{"compound": "V4AuC3", "space_group": "P63/mmc", "method": "PBEsol", "heat of formation [eV/atom]": -0.52}
{"compound": "TaVFe2P2", "space_group": "Pmn21", "method": "PET-OMat-S (machine-learned potential)", "heat of formation [eV/atom]": -0.81}